* clean C54-type TiSi2(001) in comparison with amorphous SiO2 at a surface OH concentration of 4.1 per nm², initial uptake of MoCl5 after the inhibitor pyridine (100 Pa; a layer with a one-molecule gap in each cell wherever it stays), 10 Pa precursor partial pressure: transition-state theory on optB88-vdW//r2SCAN+rVV10 (no better than guessing on published processes) (remark: r2SCAN+rVV10 missed its lab check on sticking probabilities; first steps on ideal surfaces, not a film's selectivity; one patch of a glass that a learned potential made; the slab has a lower form; this approach missed its lab check on selectivity; uptake on SiO2 may be too low; uptake on TiSi2(001) is rough) log10(rate on TiSi2(001) / rate on SiO2) at 250 °C 0.0, log10(rate on TiSi2(001) / rate on SiO2) at 400 °C 0.4, log10(rate on TiSi2(001) / rate on SiO2) at 550 °C 1.0